{"formula": "MoTiN2", "sg": "P63/mmc", "xc": "r²SCAN", "bulk modulus K [GPa]": 323}
{"formula": "Mn2ScB2", "sg": "I4/mmm", "xc": "r²SCAN", "magnetic moment per atom [μB per atom]": 0.00}